Calculated properties

Within MACE-MPA-0 (machine-learned potential), the (010) facet of AlInSb₂ in Cm, monoclinic (11.2 Å film) is found to have a surface energy γ of 0.18 J/m^2.
The (110) facet of Ta₂TiSe₄ in C2/m, monoclinic (13.1 Å film) was studied in BEEF-vdW (remark: doubtful: it includes the strain energy of another functional's geometry), where its surface energy γ equals 0.87 J/m^2.
The (010) facet of ZnCdMgSe₃ in Imm2, orthorhombic (8.3 Å film) was studied in hybrid DFT (HSE06), where its surface energy γ equals 0.37 J/m^2.
Within DFT (PBEsol), the (112̄0) facet of AcNaPo₂ in R3̄m, rhombohedral (9.6 Å film) is found to have a surface energy γ of 0.52 J/m^2.
Within rev-vdW-DF2, the (11-20) surface of K3LaBr6 in R-3 (16.5 Å film) (remark: doubtful: it includes the strain energy of another functional's geometry) is found to have a surface energy γ of 0.26 J/m^2.
Within DFT (r2SCAN), the (101) surface of Pb2SeTe in I41/amd (11.2 Å film) is found to have a surface energy γ of 0.24 J/m^2.
The (100) facet of NiCoSrP₂ in I4̄m2, tetragonal (7.6 Å film) was studied in HSEsol (remark: doubtful: it includes the strain energy of another functional's geometry), where its surface energy γ equals 1.26 J/m^2.
The (112̄0) facet of Sn₂Ir₃Ti₂ in R3m, rhombohedral (8.8 Å film) was studied in PET-OMat-S (machine-learned potential), where its surface energy γ equals 1.35 J/m^2.
Within DFT (r2SCAN), the (110) facet of AlAg₂Y in Fm3̄m, cubic (9.5 Å film) is found to have a surface energy γ of 1.18 J/m^2.
Within optPBE-vdW, the (001) facet of SrH₄N₂ in I4₁/amd, tetragonal (5.5 Å film) is found to have a surface energy γ of 0.47 J/m^2.
The (100) facet of lanthanum monogermanide in Cmcm, orthorhombic (4.5 Å film) was studied in DFT (PBEsol), where its surface energy γ equals 1.26 J/m^2.
The (100) surface of MgLaCu2Al in I-4m2 (4.1 Å film) was studied in DFT (PBEsol), where its surface energy γ equals 1.17 J/m^2.
Within r2SCAN+rVV10, the (110) surface of MgZrCo2 in Fm-3m (4.3 Å film) is found to have a surface energy γ of 2.08 J/m^2.
Within hybrid DFT (HSE06), the (100) facet of CuPd₂Ca₂ in Immm, orthorhombic (4.2 Å film) (remark: doubtful: it includes the strain energy of another functional's geometry) is found to have a surface energy γ of 0.96 J/m^2.
The (100) surface of TiMo6 in Fmmm (6.3 Å film) was studied in r2SCAN+SOC (remark: doubtful: it includes the strain energy of another functional's geometry), where its surface energy γ equals 3.30 J/m^2.
The (100) facet of SnInPd₃ in C2/m, monoclinic (9.7 Å film) was studied in hybrid DFT (HSE06) (remark: doubtful: it includes the strain energy of another functional's geometry), where its surface energy γ equals 0.89 J/m^2.
The (010) facet of SnAgNi₂ in Ama2, orthorhombic (9.6 Å film) was studied in DFT (r2SCAN), where its surface energy γ equals 0.98 J/m^2.
Within r2SCAN+SOC, the (010) facet of CdK₂CsF₅ in Immm, orthorhombic (9.6 Å film) (remark: doubtful: it includes the strain energy of another functional's geometry) is found to have a surface energy γ of 0.51 J/m^2.
Within DFT (r2SCAN), the (100) facet of Co₄Fe₅Ge in C2/m, monoclinic (11.5 Å film) is found to have a surface energy γ of 3.08 J/m^2.
The (101) surface of LaAu2Ag2 in I4/mmm (11.5 Å film) was studied in optB88-vdW, where its surface energy γ equals 1.24 J/m^2.
The (101̄0) facet of baria in P6₃/mmc, hexagonal (15.6 Å film) was studied in hybrid DFT (HSE06), where its surface energy γ equals 0.46 J/m^2.
The (001) facet of AlCuNi in Cmcm, orthorhombic (5.7 Å film) was studied in DFT (PBEsol), where its surface energy γ equals 2.09 J/m^2.
The (10-10) surface of LiYbCu2P2 in P-3m1 (6.8 Å film) was studied in DFT (r2SCAN), where its surface energy γ equals 1.61 J/m^2.
The (001) facet of cobalt diselenide in Fd3̄m, cubic (4.8 Å film) was studied in DFT (r2SCAN) (remark: doubtful: it includes the strain energy of another functional's geometry), where its surface energy γ equals 0.46 J/m^2.